Calculated properties

## bare Ru(0001), surface Ru atom (bonded to H and 9 Ru, and to P of the adsorbate; 0.1 Å above the adsorbate-free surface's top heavy atom; one of 3 alike) beside reacted PH3 (split into P (on Ru) and 3 × H (on Ru)), coverage 0.99 per nm²
r2SCAN ΔSCF on r2SCAN+rVV10 geometries results
remark: its lab check passed, but had no case like this; other products may be lower
Ru 3d5/2 core-level binding energy (CLBE, Fermi-level reference, aligned to one measured peak): 279.75 eV
Ru 3d5/2 relative binding energy (substrate line set to zero): -0.24 eV
initial-state part of BE(Ru 3d5/2) − BE(substrate Ru 3d5/2): -0.23 eV
Ru 3d5/2 XPS shift due to final-state effects, measured from the substrate's own peak: -0.01 eV